* Ti2MnCoPt2Ga2 (P-4m2): r2SCAN Ti 3d projected DOS at the Fermi level (states/eV per Ti atom) 1.03, Mn 3d projected DOS at the Fermi level (states/eV per Mn atom) 1.52, Co 3d projected DOS at the Fermi level (states/eV per Co atom) 0.16, Pt 5d projected DOS at the Fermi level (states/eV per Pt atom) 0.34, Ga 4s projected DOS at the Fermi level (states/eV per Ga atom) 0.028, Ga 4p projected DOS at the Fermi level (states/eV per Ga atom) 0.20
* Y2Fe17C3 (R-3m): r2SCAN Y 4d projected DOS at the Fermi level (states/eV per Y atom) 0.49, Fe 3d projected DOS at the Fermi level (states/eV per Fe atom) 0.40, C 2p projected DOS at the Fermi level (states/eV per C atom) 0.63
* YTiAs2 (R-3m): r2SCAN Y 4d projected DOS at the Fermi level (states/eV per Y atom) 0.22, Ti 3d projected DOS at the Fermi level (states/eV per Ti atom) 1.01, As 4s projected DOS at the Fermi level (states/eV per As atom) 0.004, As 4p projected DOS at the Fermi level (states/eV per As atom) 0.11
* V2CuZn (Pmma): r2SCAN V 3d projected DOS at the Fermi level (states/eV per V atom) 0.76, Cu 3d projected DOS at the Fermi level (states/eV per Cu atom) 0.094, Zn 3d projected DOS at the Fermi level (states/eV per Zn atom) 0.013
* Sc2NiIr (P4/mmm): r2SCAN Sc 3d projected DOS at the Fermi level (states/eV per Sc atom) 0.37, Ni 3d projected DOS at the Fermi level (states/eV per Ni atom) 0.49, Ir 5d projected DOS at the Fermi level (states/eV per Ir atom) 0.27
* Na2Ag2HfTe4 (C2/m): r²SCAN+rVV10 Ag 4d projected DOS at the Fermi level (states/eV per Ag atom) 0.008, Hf 5d projected DOS at the Fermi level (states/eV per Hf atom) 0.13, Te 5s projected DOS at the Fermi level (states/eV per Te atom) 0.00, Te 5p projected DOS at the Fermi level (states/eV per Te atom) 0.032
* Nb3CrMn2 (P4/mmm): r2SCAN Nb 4d projected DOS at the Fermi level (states/eV per Nb atom) 0.21, Cr 3d projected DOS at the Fermi level (states/eV per Cr atom) 0.55, Mn 3d projected DOS at the Fermi level (states/eV per Mn atom) 0.37
* SrCaPtAl (R3m): r²SCAN+rVV10 Sr 4d projected DOS at the Fermi level (states/eV per Sr atom) 0.63, Ca 3d projected DOS at the Fermi level (states/eV per Ca atom) 0.45, Pt 5d projected DOS at the Fermi level (states/eV per Pt atom) 0.20, Al 3p projected DOS at the Fermi level (states/eV per Al atom) 0.97